| compound | symmetry | case | method | result |
|---|---|---|---|---|
| tetragonal Zn3Al | I4/mmm | - | DFT-PBEsol | direction-averaged ρλ 5.809 10⁻¹⁶ Ω m²; bulk resistivity × MFP, basal plane 5.673 10⁻¹⁶ Ω m²; ρλ along the c-axis 6.100 10⁻¹⁶ Ω m²; Poisson's ratio from the Hill-averaged bulk and shear moduli 0.414 |
| tetragonal TiAg5 | P4/mmm | lattice parameters set to ZrAg5 values | DFT-PBEsol | direction-averaged ρλ 10.93 10⁻¹⁶ Ω m²; bulk resistivity × MFP, basal plane 9.739 10⁻¹⁶ Ω m²; ρλ along the c-axis 14.48 10⁻¹⁶ Ω m² |